Computed values

ZnGa4Bi (C2/m); r²SCAN; states at Fermi level with spin-orbit coupling: 0.22 per eV per atom
ScHfCS (P-3m1); r²SCAN; states at Fermi level with spin-orbit coupling: 0.22 per eV per atom; cohesive energy with spin-orbit coupling: 6.66 eV/atom
tetragonal Sn4Ga3In8 (P-4m2); r²SCAN; states at Fermi level with spin-orbit coupling: 0.42 per eV per atom
monoclinic Ga2Pt2Pd3 (C2/m); r²SCAN; states at Fermi level with spin-orbit coupling: 0.47 per eV per atom
VRhPt (Cmcm); r²SCAN; states at Fermi level with spin-orbit coupling: 0.77 per eV per atom; cohesive energy with spin-orbit coupling: 5.54 eV/atom
orthorhombic Pt2Pd4Ni (Cmmm); r²SCAN; states at Fermi level with spin-orbit coupling: 1.05 per eV per atom
tetragonal InPt7Sb2 (I4/mmm); r²SCAN; states at Fermi level with spin-orbit coupling: 0.32 per eV per atom
trigonal Ga2In2Au4Ba3 (P-3m1); r²SCAN; states at Fermi level with spin-orbit coupling: 0.53 per eV per atom
orthorhombic Al2ZnPdIr2Zr3 (Amm2); r²SCAN; states at Fermi level with spin-orbit coupling: 0.43 per eV per atom
monoclinic AuPtSb (C2/m); r²SCAN; states at Fermi level with spin-orbit coupling: 0.33 per eV per atom
monoclinic SnCdSbAs (Cc); r2SCAN+rVV10; states at Fermi level with spin-orbit coupling: 0.001 per eV per atom
VFe6Sn (P4/mmm); r²SCAN; states at Fermi level with spin-orbit coupling: 0.68 per eV per atom
rhombohedral Pt8MgLa3 (R3m); r²SCAN; states at Fermi level with spin-orbit coupling: 0.45 per eV per atom; cohesive energy with spin-orbit coupling: 5.58 eV/atom
monoclinic ZrCr2Te4 (C2/m); r2SCAN+rVV10; states at Fermi level with spin-orbit coupling: 0.35 per eV per atom
triclinic Al2Ga2Au5 (P-1); r²SCAN; states at Fermi level with spin-orbit coupling: 0.25 per eV per atom
orthorhombic NiVTa (Amm2); r²SCAN; states at Fermi level with spin-orbit coupling: 0.87 per eV per atom; cohesive energy with spin-orbit coupling: 5.79 eV/atom